First-principles data

compound & case & functional & remark & normal-component kinetic energy of the leaving fragment at 93.23 fs [eV] & normal-component kinetic energy of the leaving fragment at 114.64 fs [eV] & normal-component kinetic energy of the leaving fragment at 135.53 fs [eV] & normal-component kinetic energy of the leaving fragment at 160.53 fs [eV] & normal-component kinetic energy of the leaving fragment at 192.58 fs [eV] & normal-component kinetic energy of the leaving fragment at 231.05 fs [eV] \\
\hline
fluorinated monoclinic HfO2(001), with 7.6 bridging F per nm² & recoil ejection of Hf from the surface, kick 25° from the outward normal at a random open azimuth to the Hf atom, which has 4 Hf-O and 2 Hf-F bonds to the surface and lies 1.13 Å below the highest atom, 1.06 nm² cell at 0 K, one trajectory after a recoil of 30.67 eV, the departing fragment being the kicked atoms with any ligands that hung on them, less any that have broken away & r2SCAN molecular dynamics & may be off, as the trajectory didn't conserve energy well & 4.46 & 6.30 & 3.87 & 3.23 & 2.08 & 0.84 \\